Simulation summary

| Compound | Space group | System | Functional | Remark | Result |
|---|---|---|---|---|---|
| zinc-blende gallium antimonide | F-43m | substitutional As impurity at the Ga site (As_{Ga}) | DD-RSH-CAM | an unsure finite-size correction | E_ZPL (electron capture, initial charge +1) 0.60 eV |
| wurtzite AlN | P63mc | interstitial Cr | DD-RSH-CAM | a lower state may be missing; this method missed its lab check on levels | E_ZPL (electron capture, initial charge +3) 3.88 eV; structural relaxation energy after a defect of charge +3 captures an electron 0.85 eV; mean energy of the phonons coupled to electron capture by a center of charge +3 95 meV; classical activation energy for non-radiative electron capture by a centre of charge +3 2.72 eV; emission maximum assuming radiative electron capture by a center of charge +3 3.04 eV; photoluminescence linewidth at 300 K for recombination of a conduction-band electron with the defect in charge state +3 0.69 eV |
| Dy2O3 | Ia-3 | interstitial F | DD-RSH-CAM | a lower state may be missing; this method missed its lab check on levels | E_ZPL (electron capture, initial charge 0) 5.13 eV; structural relaxation energy after a defect of charge 0 captures an electron 1.36 eV; mean energy of the phonons coupled to electron capture by a center of charge 0 46 meV; lower bound on the Huang–Rhys factor S for electron capture in charge state 0 29.3; classical activation energy for non-radiative electron capture by a centre of charge 0 2.62 eV; emission maximum assuming radiative electron capture by a center of charge 0 3.77 eV |
| monoclinic hafnium dioxide | - | substitutional Ca impurity at the Hf site (Ca_{Hf}) | r²SCAN with HSE06 band edges + a polaron self-interaction correction | a charge may not be stable | E_ZPL (electron capture, initial charge -1) 4.50 eV; structural relaxation energy after a defect of charge -1 captures an electron 1.38 eV; mean energy of the phonons coupled to electron capture by a center of charge -1 61 meV; lower bound on the Huang–Rhys factor S for electron capture in charge state -1 22.7; classical activation energy for non-radiative electron capture by a centre of charge -1 1.76 eV; photoluminescence linewidth at 300 K for recombination of a conduction-band electron with the defect in charge state -1 0.75 eV |
| 3C-silicon carbide | F-43m | substitutional In impurity at the C site (In_{C}) | DD-RSH-CAM | this method missed its lab check on levels | zero-phonon line energy E_ZPL for capture of a hole by the defect with charge -1 2.19 eV; reorganization energy for hole capture by the q = -1 defect 0.32 eV; average phonon energy for hole capture in charge state -1 73 meV; lower-bound estimate of the Huang–Rhys parameter S for hole trapping in charge state -1 4.4; classical nonradiative hole-trapping barrier (defect charge -1 before capture) 2.75 eV; emission peak energy for radiative hole capture in charge state -1 1.87 eV |
| normal spinel magnesium aluminum oxide | - | substitutional C impurity at the Mg site (C_{Mg}) | r²SCAN with HSE06 band edges | - | zero-phonon line energy E_ZPL for capture of a hole by the defect with charge 0 4.47 eV; reorganization energy for hole capture by the q = 0 defect 2.44 eV; average phonon energy for hole capture in charge state 0 80 meV; lower-bound estimate of the Huang–Rhys parameter S for hole trapping in charge state 0 30.6; classical nonradiative hole-trapping barrier (defect charge 0 before capture) 0.42 eV; emission bandwidth at 300 K for hole capture by a center of charge 0 1.09 eV |
| cristobalite-like germanium diselenide | I-42d | B at an interstitial site (B_{i}) | HSE06 | a lower state may be missing; the guest may have taken a host atom's site; a charge may not be stable; this method missed its lab check on levels | E_ZPL (electron capture, initial charge +1) 1.34 eV; structural relaxation energy after a defect of charge +1 captures an electron 0.94 eV |
| rhombohedral aluminum trifluoride | - | Cu at an interstitial site (Cu_{i}) | HSE06 | a lower state may be missing; this method missed its lab check on levels | E_ZPL (electron capture, initial charge +2) 7.57 eV; structural relaxation energy after a defect of charge +2 captures an electron 1.97 eV; mean energy of the phonons coupled to electron capture by a center of charge +2 60 meV; lower bound on the Huang–Rhys factor S for electron capture in charge state +2 32.7; classical activation energy for non-radiative electron capture by a centre of charge +2 3.97 eV; emission maximum assuming radiative electron capture by a center of charge +2 5.60 eV |